compound	space group	system	method	remark	transition level above valence band (+1/0) [eV]	transition level below conduction band (+1/0) [eV]	transition level above valence band (0/-2) [eV]	transition level below conduction band (0/-2) [eV]
ordered Cd0.2Zn0.8Se	R3m, no. 160	Se-on-Zn antisite defect, 3a (0, 0, 0.8)	HSE06	further charges may be stable	0.28	1.63	1.65	0.26